{"formula": "WZrNiN4", "sg": "No. 2", "xc": "r²SCAN", "energy of formation [eV/atom]": -0.72}
{"formula": "FeSbAs", "sg": "Pmn21", "xc": "r²SCAN", "energy of formation [eV/atom]": -0.01}
{"formula": "Rh2Y3Ge", "sg": "No. 63", "xc": "r²SCAN", "energy of formation [eV/atom]": -0.88}
{"formula": "CrMnNaTe3", "sg": "No. 188", "xc": "r²SCAN", "energy of formation [eV/atom]": -0.63}
{"formula": "NbCu5O4", "sg": "No. 1", "xc": "r²SCAN", "energy of formation [eV/atom]": -1.16}
{"formula": "Ti2MoCr", "sg": "C2/m", "xc": "r²SCAN", "energy of formation [eV/atom]": -0.01}
{"formula": "RhZnLa2Se6", "sg": "No. 2", "case": "no spin", "xc": "r2SCAN+rVV10", "energy of formation [eV/atom]": -1.43}
{"formula": "Co3VTi2H5", "sg": "No. 129", "xc": "r²SCAN", "energy of formation [eV/atom]": -0.31}
{"formula": "Be2BO6N", "sg": "No. 5", "xc": "r2SCAN+rVV10", "energy of formation [eV/atom]": -1.96}
{"formula": "chalcopyrite BeSiAs2", "sg": "I-42d", "xc": "r²SCAN", "energy of formation [eV/atom]": -0.30}
{"formula": "La2SnO5", "sg": "Pna21", "xc": "r2SCAN+rVV10", "energy of formation [eV/atom]": -3.07}
{"formula": "MoO3", "sg": "No. 14", "expt.": "MoO3 (Pnma): formation enthalpy = -755.3 kJ/mol (298 K)", "xc": "r2SCAN+rVV10", "energy of formation [eV/atom]": -2.05}
{"formula": "NbNi3O6", "sg": "No. 15", "xc": "r2SCAN+U", "energy of formation [eV/atom]": -1.78}
{"formula": "Sc2AuBiO6", "sg": "No. 140", "xc": "r2SCAN+rVV10", "energy of formation [eV/atom]": -2.21}
{"formula": "Ga4Fe9Sc2Si2", "sg": "No. 166", "xc": "r²SCAN", "energy of formation [eV/atom]": -0.33}
{"formula": "SnSrCs2I6", "sg": "No. 14", "xc": "r2SCAN+rVV10", "energy of formation [eV/atom]": -1.48}
{"formula": "InSr2F7", "sg": "No. 14", "xc": "r²SCAN", "energy of formation [eV/atom]": -3.70}
{"formula": "IrMnLa2N4", "sg": "No. 14", "xc": "r²SCAN", "energy of formation [eV/atom]": -0.99}
{"formula": "FeYSr3N4", "sg": "No. 4", "xc": "r²SCAN", "energy of formation [eV/atom]": -1.01}
{"formula": "Ag3AsO4", "sg": "No. 218", "case": "no spin", "expt.": "Ag3AsO4 (cubic, P-43n): formation enthalpy = -634 kJ/mol (298 K)", "xc": "r2SCAN+rVV10", "energy of formation [eV/atom]": -0.77}
{"formula": "Ta3N2", "sg": "No. 193", "xc": "r²SCAN", "energy of formation [eV/atom]": -1.06}
{"formula": "GeIrO4", "sg": "No. 14", "xc": "r²SCAN", "energy of formation [eV/atom]": -1.35}
{"formula": "TaCO4", "sg": "No. 136", "xc": "r2SCAN+rVV10", "energy of formation [eV/atom]": -2.27}
{"formula": "OsCuO3", "sg": "No. 98", "case": "no spin", "xc": "r2SCAN+U", "energy of formation [eV/atom]": -0.80}
{"formula": "Pd2ZnSiO5", "sg": "No. 17", "xc": "r²SCAN", "energy of formation [eV/atom]": -1.59}
{"formula": "Cr4CH2", "sg": "No. 55", "case": "no spin", "xc": "r²SCAN", "energy of formation [eV/atom]": 0.09}
{"formula": "AlB8", "sg": "No. 2", "xc": "r²SCAN", "energy of formation [eV/atom]": -0.03}
{"formula": "WTaNaN4", "sg": "No. 31", "xc": "r²SCAN", "energy of formation [eV/atom]": -0.79}
{"formula": "Sc3FeO6", "sg": "No. 1", "xc": "r2SCAN+U", "energy of formation [eV/atom]": -3.36}
{"formula": "Au7Sn2C", "sg": "P-1", "xc": "r²SCAN", "energy of formation [eV/atom]": -0.01}
{"formula": "Zr4BN3", "sg": "Pm-3m", "xc": "r²SCAN", "energy of formation [eV/atom]": -1.67}
{"formula": "Ni4Sr8O15", "sg": "No. 12", "xc": "r²SCAN", "energy of formation [eV/atom]": -2.26}